DFT results

With LAK with a full core hole on r²SCAN geometries, we obtain for an O atom (neighbours Ga at 1.87 Å (which has 4 O), Ga at 1.89 Å (4 O), Ga at 1.93 Å (4 O); 1.67 Å from the defect) at an O vacancy (charge +2; the missing O was bonded to 1 In and 2 Ga; nearest metals Ga at 2.0 Å, Ga at 2.1 Å, In at 2.2 Å, Ga at 3.3 Å and Ga at 3.5 Å) in a-InGaO (In:Ga = 1:2) (convolved with a 1 eV broadening function, energies calibrated on the observed peak of ZnO) (remark: such values missed their lab check; a learned potential made the glass) a photon energy at which the O K-edge absorption cross section first reaches 0.25 Mb of 533.13 eV, an O K-edge XAS intensity-weighted average energy (IWAE, 528–548 eV) of 538.65 eV, an O K-edge XAS peak position (1st of 2 peaks) of 535.1 eV and an O K-edge absorption peak energy (2nd of 2 peaks) of 537.4 eV.